Task: estimate the HSE06 + SOC result for GaAs0.6875P0.1875Sb0.125/Ge, (110) orientation, at the in-plane lattice constant of Ge (remark: this method failed a lab check: barrier for electrons).
Answer: electron barrier from the first layer into the second -0.0759 eV

Q: What does HSE06 + SOC give for In0.5Al0.5As0.4375Sb0.5625/AlSb on AlSb(001)?
A: The electron barrier from the first layer into the second is 0.578 eV, the hole barrier from the first layer into the second is 0.0116 eV, the computed first layer's gap is 0.954 eV and the computed second layer's gap is 1.54 eV.